Formula & Symmetry & Method & Local spin moment on Mn [Bohr magnetons] \\
\hline
tetragonal Na$_2$MnGe$_2$Se$_6$ & I4/mcm, tetragonal & B3LYP & 4.40 \\